First-principles data

According to r²SCAN+rVV10 shifted to the HSE06 gap, ordered CaI1.5Cl0.5 (C2/m, monoclinic) has a refractive index (589 nm, nearly ⊥ bc plane) of 1.89, a n(589 nm) at 6° from c of 1.91 and an index of refraction along b at a wavelength of 589 nm of 1.91.
At the r²SCAN shifted to the HSE06 gap level, KTlSnF6 (P-31c, trigonal) shows an ordinary refractive index at 589 nm of 1.54 and a n (E ∥ c, λ = 589 nm) of 1.53.
At the r²SCAN+rVV10 shifted to the HSE06 gap level, WMo2S6 (P3m1, trigonal) shows an ordinary refractive index at 589 nm of 4.71 and a n (E ∥ c, λ = 589 nm) of 3.00.
At the r²SCAN shifted to the HSE06 gap+SOC level, RbPaTe3 (P63/mmc) shows an ordinary refractive index at 589 nm of 2.66 and a n (E ∥ c, λ = 589 nm) of 2.76.
At the r²SCAN shifted to the HSE06 gap level, BiAuO3 (Pbcm, orthorhombic) shows a na(589 nm) of 2.52, an index of refraction along b at a wavelength of 589 nm of 2.67 and a n (E ∥ c, λ = 589 nm) of 2.98.
According to r²SCAN+rVV10 shifted to the HSE06 gap, AgCuAl2Te4 (I-42m, tetragonal) has an ordinary refractive index at 589 nm of 3.10 and a n (E ∥ c, λ = 589 nm) of 3.27.
At the r²SCAN+U shifted to the HSE06 gap level, double perovskite Sm2CoMnO6 shows a n(589 nm) at 16° from c of 2.53, a n(589 nm) at 19° from the a axis of 2.55 and an index of refraction along b at a wavelength of 589 nm of 2.58.
According to r²SCAN+rVV10 shifted to the HSE06 gap, C12H8Hg2I4N6 (P-1, triclinic) has a n(589 nm) at 22° from the a axis of 2.10, a refractive index n at 44° from [010] (λ = 589 nm) of 2.47 and a n(589 nm) at 20° from c of 2.52.
According to r²SCAN+rVV10 shifted to the HSE06 gap, CsHoCdTe3 (Cmcm, orthorhombic) has a na(589 nm) of 2.89, an index of refraction along b at a wavelength of 589 nm of 2.63 and a n (E ∥ c, λ = 589 nm) of 2.88.
At the r²SCAN+U shifted to the HSE06 gap level, TlMgCrF6 (Ima2, orthorhombic) shows a na(589 nm) of 1.58, an index of refraction along b at a wavelength of 589 nm of 1.57 and a n (E ∥ c, λ = 589 nm) of 1.58.
According to r²SCAN+rVV10 shifted to the HSE06 gap, C14H16CdCl4N2 (P21/c, monoclinic) has a refractive index at 589 nm for light polarized nearly perpendicular to the ab plane of 1.72, an index of refraction along b at a wavelength of 589 nm of 1.73 and a n(589 nm) at 3° from the a axis of 2.21.
At the r²SCAN+U shifted to the HSE06 gap level, Ce3O4Br (Cmcm, orthorhombic) shows a na(589 nm) of 1.97, an index of refraction along b at a wavelength of 589 nm of 1.96 and a n (E ∥ c, λ = 589 nm) of 1.97.
At the r²SCAN+rVV10 shifted to the HSE06 gap level, Tl2La2PaS6 (C2/m, monoclinic) shows a refractive index at 589 nm for light polarized nearly perpendicular to the ab plane of 2.40, an index of refraction along b at a wavelength of 589 nm of 2.69 and a n(589 nm) at 3° from the a axis of 2.69.
According to r²SCAN shifted to the HSE06 gap+SOC, matlockite-type bismuth oxyiodide has an ordinary refractive index at 589 nm of 3.35 and a n (E ∥ c, λ = 589 nm) of 2.88.
According to r²SCAN+U shifted to the HSE06 gap, V2(PO4)(P2O7) (P-1) has a n(589 nm) at 30° from c of 0.84, a n(589 nm) at 24° from the a axis of 1.47 and a refractive index n at 43° from [010] (λ = 589 nm) of 1.68.
According to r²SCAN+rVV10 shifted to the HSE06 gap, Rb2NaInAs2 (Ibam, orthorhombic) has a na(589 nm) of 3.04, an index of refraction along b at a wavelength of 589 nm of 3.12 and a n (E ∥ c, λ = 589 nm) of 3.28.
In experiments on H2 (solid, P63/mmc), the refractive index is 1.13 (at 514 nm, 4.4 K, parahydrogen). At the r²SCAN+rVV10 shifted to the HSE06 gap level, hydrogen (P63/mmc, hexagonal) shows an ordinary refractive index at 589 nm of 1.17 and a n (E ∥ c, λ = 589 nm) of 1.28.
At the r²SCAN+rVV10 shifted to the HSE06 gap level, Cs2ReCl4F2 (C2/m) shows a n(589 nm) at 50° from the a axis of 1.68, a n(589 nm) at 40° from c of 1.84 and a refractive index n at 9° from [010] (λ = 589 nm) of 1.84.
According to r²SCAN shifted to the HSE06 gap, Li3LaP2 (P-3m1, trigonal) has an ordinary refractive index at 589 nm of 3.66 and a n (E ∥ c, λ = 589 nm) of 3.52.
At the r²SCAN shifted to the HSE06 gap level, Ca3Hf2ZrN6 (C2/m, monoclinic) shows a n(589 nm, E ⊥ ab) of 3.04, a na(589 nm) of 3.22 and an index of refraction along b at a wavelength of 589 nm of 3.22.
At the r²SCAN+rVV10 shifted to the HSE06 gap level, LaSb3Se6 (P21/m, monoclinic) shows a n(589 nm) at 29° from c of 3.91, a n(589 nm) at 43° from the a axis of 4.16 and an index of refraction along b at a wavelength of 589 nm of 4.46.
At the r²SCAN+rVV10 shifted to the HSE06 gap level, Zn2SiTe4 (I-42m, tetragonal) shows an ordinary refractive index at 589 nm of 3.21 and a n (E ∥ c, λ = 589 nm) of 3.23.
According to r²SCAN shifted to the HSE06 gap, LuWO4Cl (C2/m, monoclinic) has an index of refraction along b at a wavelength of 589 nm of 1.90, a n(589 nm) at 11° from c of 1.98 and a n(589 nm) at 29° from the a axis of 1.99.
At the r²SCAN shifted to the HSE06 gap+SOC level, PbTaNbO6 (P-31c, trigonal) shows an ordinary refractive index at 589 nm of 2.30 and a n (E ∥ c, λ = 589 nm) of 2.26.
At the r²SCAN+rVV10 shifted to the HSE06 gap level, PbPaUS6 (P-31c, trigonal) shows an ordinary refractive index at 589 nm of 3.31 and a n (E ∥ c, λ = 589 nm) of 3.34.
According to r²SCAN+U shifted to the HSE06 gap, Mg14NiAlO16 (Pmmm, orthorhombic) has a na(589 nm) of 1.75, an index of refraction along b at a wavelength of 589 nm of 1.74 and a n (E ∥ c, λ = 589 nm) of 1.77.
At the r²SCAN shifted to the HSE06 gap level, Tl2Pd3(P2O7)2 (Imma) shows a na(589 nm) of 1.91, an index of refraction along b at a wavelength of 589 nm of 1.89 and a n (E ∥ c, λ = 589 nm) of 1.86.
According to r²SCAN+U shifted to the HSE06 gap, Fe2OBr2 (Fddd, orthorhombic) has a na(589 nm) of 2.20, an index of refraction along b at a wavelength of 589 nm of 2.21 and a n (E ∥ c, λ = 589 nm) of 2.18.
At the r²SCAN shifted to the HSE06 gap+SOC level, CaBi2O(BO3)2 (Pnma, orthorhombic) shows a na(589 nm) of 2.24, an index of refraction along b at a wavelength of 589 nm of 2.10 and a n (E ∥ c, λ = 589 nm) of 2.17.
According to r²SCAN+U shifted to the HSE06 gap, BaV4O8 (C2/m) has a n(589 nm, E ⊥ ab) of 1.94, an index of refraction along b at a wavelength of 589 nm of 2.22 and a na(589 nm) of 3.51.
At the r²SCAN shifted to the HSE06 gap level, TaNbO5 (Pnma) shows a na(589 nm) of 1.99, an index of refraction along b at a wavelength of 589 nm of 2.03 and a n (E ∥ c, λ = 589 nm) of 1.99.
At the r²SCAN+rVV10 shifted to the HSE06 gap level, KTlZnCl6 (P312, trigonal) shows an ordinary refractive index at 589 nm of 1.87 and a n (E ∥ c, λ = 589 nm) of 1.82.